GGA-PBEsol run on Ti2Pb2CaSr3O12 [P-4] (remark: doubtful: the cell and its end members may not have kept one structure) finished: ΔH_mix relative to Sr2PbTiO6 (I4/m) and Ca2PbTiO6 (I4/m) = 2.295 meV per atom
GGA-PBEsol run on TiPbCaSrO6 [I-4] finished: ΔH_mix relative to Sr2PbTiO6 (I4/m) and Ca2PbTiO6 (I4/m) = -0.695 meV per atom